Computed values

Formula  System  Functional  Remark  Quadrupole coupling C_Q of ¹¹⁵In [MHz]
amorphous InGaZnO4 of low density (4.75 g/cm³)  In atom (bonded to 5 O and 1 H; to 6 O without the defect; 2.03 Å from the defect) at an O vacancy holding one H (charge +1; as H on metal; the missing O was bonded to 3 In; nearest metals In at 2.0 Å, In at 2.2 Å, In at 2.3 Å, Ga at 3.2 Å and Zn at 3.6 Å)  HSE06 on r2SCAN geometries  such values missed their lab check, which had only other elements; a learned potential made the glass  219